Calculated properties

Lu2GeO5 (P21/c) by r2SCAN -> percent change in lattice parameter a per 1% change in volume 0.43, Δb/b (%) per 1% ΔV/V 0.06, relative change in cell parameter c (%) for a relative volume change of 1% 0.53
GaRhZr (P-62m) by r2SCAN -> percent change in lattice parameter a per 1% change in volume 0.23, relative change in cell parameter c (%) for a relative volume change of 1% 0.55
NiDyP (P6<sub>3</sub>/mmc) by r2SCAN -> percent change in lattice parameter a per 1% change in volume 0.22, relative change in cell parameter c (%) for a relative volume change of 1% 0.56
PbAgEr (P-62m) by r2SCAN -> percent change in lattice parameter a per 1% change in volume 0.37, relative change in cell parameter c (%) for a relative volume change of 1% 0.26
V<sub>4</sub>MgO<sub>9</sub> (P4/n) by r2SCAN+U -> percent change in lattice parameter a per 1% change in volume 0.21, relative change in cell parameter c (%) for a relative volume change of 1% 0.59
Fe5Ni4 (I4/mmm) by r2SCAN -> percent change in lattice parameter a per 1% change in volume 0.36, relative change in cell parameter c (%) for a relative volume change of 1% 0.28
PtMgSr (Pnma) by r2SCAN -> percent change in lattice parameter a per 1% change in volume 0.31, Δb/b (%) per 1% ΔV/V 0.23, relative change in cell parameter c (%) for a relative volume change of 1% 0.45